Calculated properties

With r²SCAN, we obtain for a Cs-for-Ba substitution in hexagonal BaSi₂ (space group P6/mmm) (Cs doping level: 12.5%) a lattice parameter a of 4.101 Å, a cell parameter along the c axis of 5.251 Å, an average nearest-neighbor distance at the 12-coordinate dopant site of 3.633 Å and a lattice volume change on a per-atom basis of 1.808 %.

With r²SCAN, we obtain for a Si-for-Al substitution in orthorhombic CsAlSe₂ (space group Ama2) (on 1 of 8 sublattice sites) a lattice parameter a of 6.159 Å, a length of lattice vector b of 13.22 Å, a cell parameter along the c axis of 7.622 Å, an average nearest-neighbor distance at the 4-coordinate dopant site of 2.450 Å and a lattice volume change on a per-atom basis of -0.047 %.

With r²SCAN, we obtain for a Sb-for-Bi substitution in trigonal Pt₂BiTe₃ (space group P3̄m1) (on 1 of 6 sublattice sites) a lattice parameter a of 8.166 Å, a cell parameter along the c axis of 5.379 Å, an average nearest-neighbor distance at the 3-coordinate dopant site of 2.741 Å and a lattice volume change on a per-atom basis of -0.600 %.

Calculations on a Co-for-Cu substitution in tetragonal Pt₃Cu₂Al₁₀ (space group I4/mmm) (on 1 of 4 sublattice sites) with r²SCAN yield a lattice parameter a of 4.119 Å, a cell parameter along the c axis of 29.25 Å, an average nearest-neighbor distance at the 8-coordinate dopant site of 2.425 Å and a lattice volume change on a per-atom basis of -0.539 %.

Calculations on rhombohedral Hf₂WAl₃ (space group R3̄m) with r²SCAN yield a lattice parameter a of 5.258 Å, a cell parameter along the c axis of 13.10 Å, a density of 9.875 g cm⁻³, an average nearest-neighbour interatomic distance of 2.783 Å and an average bond length from Al to its 6 closest atoms of 2.639 Å.

With PBEsol, we obtain for a (10-11) film of Fr2BiF6 (about 8 Å thick (on the ordered crystal's own axes)) a lattice parameter a of 6.578 Å, a length of lattice vector b of 15.32 Å, an average nearest-neighbour interatomic distance of 2.365 Å and a thickness t measured between outermost atomic centres of 6.468 Å.

Calculations on tetragonal Ru₂Co₂CuAl₅ (space group P4/mmm) with PBEsol yield a lattice parameter a of 2.956 Å, a cell parameter along the c axis of 14.21 Å, a density of 6.933 g cm⁻³, an average nearest-neighbour interatomic distance of 2.508 Å and a minimum distance between any two atoms of 2.494 Å.

Calculations on a Sb-for-Mo substitution in scheelite-type SrMoO₄ (on 1 of 4 sublattice sites) with r²SCAN yield a lattice parameter a of 5.447 Å, a cell parameter along the c axis of 11.92 Å, an average nearest-neighbor distance at the 4-coordinate dopant site of 1.892 Å and a lattice volume change on a per-atom basis of 0.441 %.

Calculations on monoclinic RbKAgP (space group P2₁/m) with r²SCAN yield a lattice parameter a of 6.260 Å, a length of lattice vector b of 6.010 Å and a cell parameter along the c axis of 6.523 Å.

With r²SCAN, we obtain for a Bi-for-Co substitution in C15 NbCo₂ (space group Fd3̄m) (on 1 of 16 sublattice sites) a lattice parameter a of 6.783 Å, an average nearest-neighbor distance at the 6-coordinate dopant site of 2.528 Å and a lattice volume change on a per-atom basis of 4.963 %.

Calculations on YGa2Sb (space group P4/mmm) with r²SCAN yield a lattice parameter a of 4.510 Å and a cell parameter along the c axis of 4.317 Å.

Calculations on a F-for-O substitution in trigonal MnPbTeO₆ (space group P312) (F doping level: 5.56%) with HSE06 (remark: not the ground state) yield a lattice parameter a of 5.129 Å, a cell parameter along the c axis of 5.461 Å, an average nearest-neighbor distance at the 2-coordinate dopant site of 2.172 Å and a lattice volume change on a per-atom basis of 1.914 %.